Calculated properties

We ran r2SCAN+rVV10 on magnesium acetylide (#136) and found that its V/N is 12.6 Å³/atom.